First-principles data

crystal & symmetry & functional & result \\
\hline
Ba-Pd-Sn-Bi compound BaPdSnBi & Cmcm & r2SCAN+rVV10 & bare conduction-electron plasma energy E$_p$ 3.89 eV; smallest principal value of unscreened ħω_p 2.71 eV; lowest plasmon energy 11.37 eV; plasmonic quality factor −ε$_1$/ε$_2$ at 633 nm 0.26; absorptance averaged over the solar spectrum in the opaque limit 44 %; VLT (10 nm film) 33 % \\
calcium gold zinc germanide (Ca$_2$Au$_3$ZnGe$_4$) & P$\bar{4}$m2 & r²SCAN & bare conduction-electron plasma energy E$_p$ 4.73 eV; smallest principal value of unscreened ħω_p 3.85 eV; lowest plasmon energy 14.10 eV; absorptance averaged over the solar spectrum in the opaque limit 42 %; VLT (10 nm film) 31 %; spectral width of the hyperbolic regime 0.00 eV \\